DFT results

Compound, Symmetry, System, Theory, Result
kyanite (Al₂SiO₅), -, "Hg on the Al site (site 2 of 4), sublattice concentration 1/8", r²SCAN+D3(BJ), total spin moment per cell 1 μB; largest single-site spin moment (m_max) 0.288 μB
Ba₂GaSnAs, P2₁/m, "(100) face, thickness t = 15.0 Å", r²SCAN, E_surf 0.31 J m-2